## reaction W(C6H6)2* + O* → W(C6H6)* + cyclo[CH(O)CHCHCHCHCH]* on W(110)
RPBE//rev-vdW-DF2 results
remark: this method puts whole depositions too far uphill; an adsorbate's ring lies on the surface, and has nearly left its metal
reaction energy for separately adsorbed reactants and products: -1.49 eV

## H2* splitting into 2 H* on Rh(111) precovered with 2.5 MeCp per nm², 1.57 nm² cell
RPBE//rev-vdW-DF2 results
remark: not checked against measurements; an adsorbed state may be short-lived; only a state on top of the layer, and a chemisorbed one may have been missed; it may split as it lands
reaction energy for separately adsorbed reactants and products: -0.50 eV

## reaction AlH(hfac)* → AlH* + hfac* on Al/Cu-terminated η2-CuAl(001) (axes b < c < a), hfac: hexafluoroacetylacetonate
r²SCAN+rVV10//rev-vdW-DF2 results
remark: this method puts whole depositions too far uphill
reaction energy for separately adsorbed reactants and products: 1.05 eV

## surface step Al(CH3O)I2* → AlI2* + CH3O* on Al-terminated ZrAl3(110) with the D0₂₃ structure
optB88-vdW//rev-vdW-DF2 results
remark: this method puts whole depositions too far uphill
reaction energy for separately adsorbed reactants and products: 0.30 eV

## the reaction SiFI* → SiI* + F* on Si/Ti-terminated Ti5Si3(0001)
r²SCAN+rVV10//rev-vdW-DF2 results
remark: not checked against measurements; run without spin, with rev-vdW-DF2's change with spin added; the program warned about an electronic state
reaction energy for separately adsorbed reactants and products: -0.80 eV

## dissociation of adsorbed CH3NC(CH2)N into adsorbed CH2CN and CH3N on the Al-terminated NiAl(100) surface
rev-vdW-DF2 results
remark: not checked against measurements
reaction energy for separately adsorbed reactants and products: 0.29 eV

## clean (0001) surface of Co, reaction SiH3* → SiH2* + H* (further dissociation; following SiH4 → SiH3* + H*; the grafted Si is bonded to three Co of the surface), 0.84 nm² cell
RPBE//r²SCAN+rVV10 results
remark: not checked against measurements
ΔE_rxn: -0.09 eV
ΔE_rxn, product at the best site found: -0.14 eV

## otherwise H-covered Si(001)-2×1 with rebonded SB steps, reaction SiCl3* + H* → SiCl2* + HCl(g) (elimination from an adsorbed fragment; the group's Cl leaves with the other site's H, and its Si atom bonds to that site) at two neighbouring rebonded atoms at a step's foot (Si-SiCl3 and Si-H), 4.73 nm² cell
ωB97M-V//r²SCAN+rVV10 results
remark: not checked against measurements
reaction energy to the separated products: 2.23 eV